| crystal | symmetry | system | method | remark | result |
|---|---|---|---|---|---|
| CoSi2 | Fm-3m | fluorite-type structure, under a constant hydrostatic pressure of 4 GPa, in shear on (001) along [110], other stresses relaxed, stress and strain counted from the hydrostatic state | r2SCAN | - | frequency of the softest non-translational phonon mode in a small supercell under 10.5% shear strain (negative values denote imaginary modes) 0.57 THz |
| tetragonal MoSi$_{2}$ | #139 | C11b structure, [100] tension at a constant hydrostatic pressure of 8 GPa, other stress components relaxed, stress and strain relative to the hydrostatic state | r2SCAN | past the first instability in r2SCAN | lowest phonon frequency at 15% tensile strain (small-supercell wavevectors, translational modes excluded, negative if imaginary) -1.18 THz |